First-principles data

BEEF-vdW predicts that Mg4La5Ag (P4/mmm, no. 123) has a DOS within ~0.4 eV of E_F of 1.115 states/eV per atom.
HSE06 predicts that a MgCd4S3Te2(100) slab (I-4m2, no. 119) (4.3 Å thick) has a calculated lowest direct bandgap of 2.398 eV.